| Compound | Case | Functional | Remark | Result |
|---|---|---|---|---|
| a-HfO₂ (6.7 OH/nm²) | tetraisopropoxohafnium adsorbed on a full inhibitor layer of (dimethylamino)trimethylsilane (bound by SiMe3(NMe2) + H* → SiC3H9* + C2H7N; 2.5 per nm²), 1.19 nm² cell, gas at 10 Pa | transition-state theory on HSE06-D3(BJ)//r2SCAN+rVV10 | not checked against measurements; crowded by its periodic images; one patch of a glass that a learned potential made; with estimated vibrations | log10 of the equilibrium fractional coverage by the intact molecule at 250 °C, ignoring reactions -5.5 |
| bare (100) face of TiN | bis(ethylcyclopentadienyl)ruthenium adsorbed on a full inhibitor layer of benzaldehyde (bound by benzaldehyde → benzaldehyde*; 2.2 per nm²), 1.78 nm² cell, gas at 10 Pa | transition-state theory on rev-vdW-DF2//r2SCAN+rVV10 | not checked against measurements; with estimated vibrations | log10 of the equilibrium fractional coverage by the intact molecule at 250 °C, ignoring reactions -7.7 |
| amorphous SiO2 with 4.1 OH per nm² | (cyclopentadienyl)tris(dimethylamido)hafnium adsorbed on a full inhibitor layer of (dimethylamino)dimethyl(octyl)silane (bound by SiMe2(nOct)(NMe2) + H* → SiC10H23* + C2H7N; 2.8 per nm²), 1.45 nm² cell, gas at 10 Pa | transition-state theory on r2SCAN+rVV10 | not checked against measurements; one patch of a glass that a learned potential made; the slab has a lower form; with estimated vibrations | log10 of the equilibrium fractional coverage by the intact molecule at 250 °C, ignoring reactions -5.8 |
| clean (110) facet of W | WF6 adsorbed on a full inhibitor layer of aniline (bound by aniline → C6H6N* + ½ H2; 2.7 per nm²), less one molecule per cell,, 1.48 nm² cell, gas at 10 Pa | transition-state theory on rev-vdW-DF2//r2SCAN+rVV10 | not checked against measurements; with estimated vibrations | log10 of the equilibrium fractional coverage by the intact molecule at 400 °C, ignoring reactions 0.0 |
| bare Ru(0001) | HfCl4 adsorbed on a full inhibitor layer of imidazole (bound by imidazole → C3H3N2* + ½ H2; 4.4 per nm²), 1.57 nm² cell, gas at 10 Pa | transition-state theory on rev-vdW-DF2//r2SCAN+rVV10 | not checked against measurements; with estimated vibrations | log10 of the equilibrium fractional coverage by the intact molecule at 250 °C, ignoring reactions -0.5 |